First-principles data

Q: What does rVV10 give for Ga2H2IBr3 (space group P3m1)?
A: The ΔH_f is -0.20 eV atom⁻¹.

Task: estimate the HSE result for ScY2N3 (space group Immm).
Answer: calculated band gap 1.04 eV

Q: What does r²SCAN give for CsKRb2Te2 (space group P-3m1)?
A: The calculated direct gap E_g,dir is 2.092 eV.

Task: estimate the DFT-LDA result for BaCrF6 (space group R-3m) (-0.5% biaxial strain in the (0001) plane).
Answer: magnetic moment per atom 0.25 Bohr magnetons per atom

Q: What does GGA-PBEsol give for CaLaCd2 (space group Fm-3m)?
A: The resistivity ρ at 300 K is 30.2 μΩ-cm.

Q: What does r²SCAN give for Ca2Ta2O7 (space group C2/m)?
A: The mean electronic dielectric constant ε_∞ is 3.204 and the static refractive index n(0) averaged over directions is 1.790.

Task: estimate the r²SCAN result for zinc-blende CdS (space group F-43m) (+2.4% uniaxial strain along [111]).
Answer: static dielectric constant κ 9.2
In the lab, unstrained CdS (wurtzite, P63mc) shows a static permittivity of 9.12 (one of two listed values).

Q: What does AM05 give for NaK2TlBr4 (space group Cmmm) (remark: doubtful)?
A: The conduction-band effective mass is 0.75 mₑ.